Calculated properties

Crystal & Space group & Theory & Volume [Å3/atom] \\
\hline
Zn3CdS4 & P-43m & MACE-MPA-0 (machine-learned potential) & 21.6 \\
Bi6Te5Se & P3m1 & PBE+D3(BJ) & 32.9 \\
TiTaC & R3m & DFT-PBEsol & 13.3 \\
NaLi3H4 & Pm-3m & DFT-PBEsol & 9.6 \\